| Compound | Symmetry | System | Method | Remark | ε(+2/+1) − E_VBM in the bulk [eV] | ε(+1/0) − E_VBM in the bulk [eV] |
|---|---|---|---|---|---|---|
| Si | Fd-3m, No. 227 | Zn_i at the core of the undissociated 60° dislocation, Burgers vector 1/2⟨110⟩, line along ⟨110⟩, glide plane (111), core structure: glide set, with a 5/7 ring and its core atoms paired along the line, one defect per 15.4 Å of line | r2SCAN | not checked against measurements | 0.03 | 0.40 |